Computed values

Within DFT-PBEsol, HgCd2MgS4 (space group P3m1) is found to have an electron effective mass m* of 0.11 m0.
AlIrF6 (space group R-3) was studied in DFT-PBEsol, where its electron effective mass m* equals 3.23 m0.
Within HLE16, SbSAt (space group P21/m) is found to have an electron effective mass m* of 0.37 m0.
Within DFT-PBEsol, NbRb3Se3Te (space group R3m) is found to have an electron effective mass m* of 1.18 m0.
Within DFT-r2SCAN, Al2CaTe4 (space group Cccm) is found to have an electron effective mass m* of 0.32 m0.
Within DFT-r2SCAN, Rh2HgO4 (space group Fd-3m) (remark: doubtful) is found to have an electron effective mass m* of 0.55 m0.
Ag2SeI4 (space group I4/m) was studied in r2SCAN+D3(BJ)-ATM, where its electron effective mass m* equals 0.65 m0.
Zn2Mg2S3Te (space group P3m1) was studied in SCAN+rVV10, where its electron effective mass m* equals 0.20 m0.
Li2Ga2SeTe3 (space group C2) was studied in DFT-HSE06 (remark: doubtful), where its electron effective mass m* equals 0.26 m0.
Within DFT-r2SCAN, RbCdP (space group P63/mmc) is found to have an electron effective mass m* of 0.08 m0.
SnZn2SiO6 (space group R3) was studied in DFT-PBEsol, where its electron effective mass m* equals 0.25 m0.
Within DFT-PBEsol, MgSiF6 (space group R-3) is found to have an electron effective mass m* of 0.57 m0.
Within DFT-PBEsol, ZnSrSO5 (space group C2/c) is found to have an electron effective mass m* of 0.36 m0.
HgCd4Se4Te (space group Imm2) was studied in LAK, where its electron effective mass m* equals 0.09 m0.
Within HLE17, AlInSc2N4 (space group R-3m) is found to have an electron effective mass m* of 0.63 m0.
ordered Sr0.5Ca0.5Cl2 (space group P4/nmm) (2 + 2 superlattice) was studied in TASK, where its electron effective mass m* equals 1.37 m0.